[r2SCAN meta-GGA] metallic silver (Ag) (Fm-3m), cleavage fracture on (111) planes, cleaved between atomic layers spaced 2.37 Å apart: density of broken bonds = 41.1 per nm², longitudinal elastic stiffness along the plane's normal = 158 GPa
[r2SCAN meta-GGA] elemental ruthenium (Ru) (P6_3/mmc), cleavage fracture on (11-20) planes, cleaved between atomic layers spaced 1.35 Å apart: density of broken bonds = 60.1 per nm², longitudinal elastic stiffness along the plane's normal = 603 GPa
[r2SCAN meta-GGA] gallium monophosphide (GaP) (F-43m), cleavage fracture on (110) planes, cleaved between atomic layers 1.93 Å apart, each surface terminated by both Ga and P: density of broken bonds = 9.5 per nm², longitudinal elastic stiffness along the plane's normal = 175 GPa
[r2SCAN meta-GGA] RuSi (Pm-3m), cleavage on the (111) plane, cut between atomic planes 0.84 Å apart, with Ru outermost on one side and Si on the other: density of broken bonds = 81.6 per nm², longitudinal elastic stiffness along the plane's normal = 378 GPa
[r2SCAN meta-GGA] MoSi2 (I4/mmm), cleavage on the (110) plane, C11b structure, cut between atomic planes 2.26 Å apart, with Mo and Si outermost on both sides: density of broken bonds = 33.9 per nm², longitudinal elastic stiffness along the plane's normal = 471 GPa
[r2SCAN meta-GGA] gallium mononitride (GaN) (P6_3mc), cleavage fracture on (11-20) planes, wurtzite, cleaved across the 1.59 Å interlayer spacing, mixed Ga/N termination on both faces: density of broken bonds = 14.0 per nm², longitudinal elastic stiffness along the plane's normal = 358 GPa
[r2SCAN meta-GGA] titanium(III) nitride (TiN) (Fm-3m), cleavage fracture on (100) planes, cleaved between atomic layers 2.12 Å apart, each surface terminated by both Ti and N: density of broken bonds = 22.3 per nm², longitudinal elastic stiffness along the plane's normal = 629 GPa
[r2SCAN meta-GGA] silicon(IV) oxide (SiO2) (P3_121), cleavage fracture on (0001) planes, α-quartz type, cleaved between atomic layers 0.54 Å apart, both surfaces O-terminated: density of broken bonds = 9.6 per nm², longitudinal elastic stiffness along the plane's normal = 107 GPa